With r2SCAN, we obtain for the LuSi/Ge(111) contact an interfacial energy γ of 0.520 J m-2.
With r2SCAN, we obtain for the PtGa2/AlAs(001) contact an interfacial energy γ of 0.991 J m-2.
Calculations on the PdIn/InGaAs2(001) contact with r2SCAN yield an interfacial energy γ of 0.994 J m-2.
With r2SCAN, we obtain for the Bi/Ga2AsSb(110) contact an interfacial energy γ of 0.443 J m-2.
Calculations on the In/Ga2AsP(001) contact with r2SCAN yield an interfacial energy γ of 0.362 J m-2.
With r2SCAN, we obtain for the Zn/GaAs(110) contact an interfacial energy γ of 0.692 J m-2.
With r2SCAN, we obtain for the TiAl/In2AsP(110) contact an interfacial energy γ of 0.202 J m-2.
With r2SCAN, we obtain for the CoSi2/CdTe(110) contact an interfacial energy γ of 1.36 J m-2.
With r2SCAN, we obtain for the IrSi/ZnS(001) contact an interfacial energy γ of 1.86 J m-2.
Calculations on the Pt/Ge(001) contact with r2SCAN yield an interfacial energy γ of -2.16 J m-2.
With r2SCAN, we obtain for the PdIn/Cd2SeTe(001) contact an interfacial energy γ of 0.668 J m-2.
Calculations on the BaGe/Ge(110) contact with r2SCAN yield an interfacial energy γ of 0.370 J m-2.
Calculations on Gd on GaAs(001) with r2SCAN yield an interfacial energy γ of -3.55 J m-2.
Calculations on the TiN/CdSe(000-1) contact with r2SCAN yield an interfacial energy γ of 1.40 J m-2.
With r2SCAN, we obtain for CoSi on GaSb(001) an interfacial energy γ of 1.44 J m-2.
With r2SCAN, we obtain for the Ir/GaSb(110) contact an interfacial energy γ of 0.797 J m-2.
With r2SCAN, we obtain for NbB2 on AlGaAs2(001) an interfacial energy γ of 1.43 J m-2.
With r2SCAN, we obtain for Cu on InP(110) an interfacial energy γ of 1.02 J m-2.
Calculations on the Lu3Si5/Ge(001) contact with r2SCAN yield an interfacial energy γ of 0.859 J m-2.
Calculations on Cr3Si on InAlAs2(001) with r2SCAN yield an interfacial energy γ of 1.98 J m-2.
With r2SCAN, we obtain for Sr5Ge3 on Ge(001) an interfacial energy γ of 0.0348 J m-2.
With r2SCAN, we obtain for the Ag/InGaP2(110) contact an interfacial energy γ of 0.765 J m-2.
With r2SCAN, we obtain for the Ru2Si/GaP(110) contact an interfacial energy γ of 0.780 J m-2.
With r2SCAN, we obtain for HfSi2 on Si(001) an interfacial energy γ of 1.11 J m-2.
With r2SCAN, we obtain for the Rh2Ge/Si(001) contact an interfacial energy γ of -0.627 J m-2.
Calculations on the HfN/Si(110) contact with r2SCAN yield an interfacial energy γ of 1.31 J m-2.
With r2SCAN, we obtain for the ZrN/Si(001) contact an interfacial energy γ of 1.99 J m-2.
Calculations on the Er3Si5/GaAs(110) contact with r2SCAN yield an interfacial energy γ of 0.0377 J m-2.
With r2SCAN, we obtain for the Zr/AlP(001) contact an interfacial energy γ of -0.952 J m-2.
With r2SCAN, we obtain for W5Si3 on Ge(110) an interfacial energy γ of 1.41 J m-2.
With r2SCAN, we obtain for the Na/Si(111) contact an interfacial energy γ of 0.182 J m-2.
With r2SCAN, we obtain for the Gd3Si5/Si(110) contact, with B segregated at the interface an interfacial energy γ of 1.05 J m-2.